Simulation summary

formula	space group	method	states at the Fermi level [per eV per atom]
Sc5Ru4Cu	P4/mmm	r²SCAN	0.52
V3Mn	No. 223	r²SCAN	1.05
La2HfIn9	No. 123	r²SCAN	0.40
Sr2Rh6P5	I4/mmm	r²SCAN	0.40
Sc6P2Te3S	C2/m	r²SCAN	0.48
CaPdPtIn	No. 216	r²SCAN	0.44
ScCu2In	No. 194	r²SCAN	0.57
Y3Zn2In3	No. 63	r²SCAN	0.42
MnPdAuIn	No. 216	r²SCAN	0.36
MnIrPdAl	I-4m2	r²SCAN	0.14
CaLaMn2O6	Pmn21	r²SCAN+U	0.13
Sc6Bi2As	No. 189	r²SCAN	0.55